When cubic SnZrO3 (Pm-3m) is calculated with DFT (LDA), the calculated E_gap is 1.72 eV.
We ran DFT (PBEsol) on C14 Laves phase NbFe2 ((0001) plane strained biaxially by +2%) and found that its net magnetization is 0.81 Bohr magnetons per atom.